Formula & Symmetry & Method & Calculated E_g [eV] \\
\hline
MgCd₂Ir₉ & No. 44 & HSE12 & 0.00 \\
Pb₃HgSe₂Te₂ & No. 156 & HSE12 & 1.43 \\